Simulation summary

Calculations on ZnCdAl4O8 (C2/m) with HISS yield a V/N of 10 Å^3/atom.

Calculations on Sc4La3BiO12 (P1) (-2% biaxial strain in the (001) plane) with PET-MAD-S 1.6 (machine-learned potential) yield a ΔE vs. the undeformed cell of 7.755 meV/atom and an average in-plane stress (tensile positive) of -4.857 GPa.

With HSE06+D3(BJ), we obtain for Sb2Se2Te (R3m, No. 160) (+2.4% uniaxial deformation along [1-100], cell otherwise fixed) a calculated band gap of 0.4 eV.

With r2SCAN, we obtain for Ga2GeSe (I-42d) (at 2 GPa) a lowest q = 0 optical phonon frequency ν_opt (minus sign if imaginary) of 67.20 cm⁻¹.

Calculations on AlB3Sb4 (R3m) with PET-MAD-S 1.6 (machine-learned potential) yield a lowest q = 0 optical phonon frequency ν_opt (minus sign if imaginary) of 54.66 cm⁻¹.

With PBEsol, we obtain for B3Ga4Sb7 (R3m, No. 160) a bulk modulus B_0 of 66 GPa.

With HSE06, we obtain for Cu3Rh2 (C2/m, No. 12) a density of states within about 0.4 eV of the Fermi energy of 0.573 states/eV per atom.

With PBEsol, we obtain for AlCaNO (Pmc2_1, No. 26) an electron effective mass m* of 0.35 m0.

With vdW-DF3-opt1, we obtain for AgBi3O6 (P2/m, No. 10) a V/N of 15 Å^3/atom.

With PET-MAD-S 1.6 (machine-learned potential), we obtain for Cd4MgS5 (R3m, No. 160) (ε_biax = -3.6% in the (11-20) plane) a ΔE vs. the undeformed cell of 16.53 meV/atom and an average in-plane stress (tensile positive) of -2.881 GPa.

With r2SCAN+D3(BJ), we obtain for Sc3AgGa2 (P4/mmm) a formation energy of -0.6 eV/atom.

With LDA, we obtain for AlMoNbTi (P4mm, No. 99) a density of states within about 0.2 eV of the Fermi energy of 0.463 states/eV per atom and a mean Fermi velocity ⟨v_F⟩ of 3.140 10⁵ m/s.

Calculations on Ga3Ir2Mg3Rh (P-62m, No. 189) with HSE06 yield a formation energy of -0.6 eV/atom.

Calculations on Pd3W (P6_3/mmc, No. 194) with vdW-DF3-opt2 yield a density of states within about 0.2 eV of the Fermi energy of 0.801 states/eV per atom.

Calculations on BeZn5SSe5 (Pm) with PBEsol yield a lowest q = 0 optical phonon frequency ν_opt (minus sign if imaginary) of 49.41 cm⁻¹, a mean high-frequency relative permittivity of 6.959 and a n_avg (long-wavelength limit, mean over directions) of 2.638.

Calculations on MgIrGa (I4mm) with PBEsol yield a V/N of 15 Å^3/atom.